Calculated properties

With HSE06 hybrid DFT, we obtain for Hf-site Ca complexed with O-site F in m-hafnium oxide (charge 0, spin 1/2, on the O site with 3 Hf at a mean 2.08 Å, about C1 symmetry, nucleus: Hf with 7 O at 2.02 to 2.34 Å, 2.04 Å from the atom with the most spin) (remark: this charge is never the stable one) a net spin on the atom (in its Voronoi cell) of -0.015 electrons, a net s spin on the atom (in its PAW sphere) of -0.001 electrons, a net p spin on the atom (in its PAW sphere) of -0.001 electrons and a net d spin on the atom (in its PAW sphere) of -0.015 electrons.
Calculations on C-site N complexed with a Si-on-C antisite defect in 4H-silicon carbide (4H polytype, charge 0, spin 1/2, on the hexagonal site of C and the quasi-cubic site of C, about Cs symmetry, nucleus: Si with 2 C at 1.87 Å, 1 N at 1.91 Å and 1 Si at 2.17 Å, with the most spin) with HSE06 hybrid DFT (remark: this charge is never the stable one) yield a net spin on the atom (in its Voronoi cell) of 0.177 electrons, a net s spin on the atom (in its PAW sphere) of 0.013 electrons, a net p spin on the atom (in its PAW sphere) of 0.042 electrons and a net d spin on the atom (in its PAW sphere) of 0.019 electrons.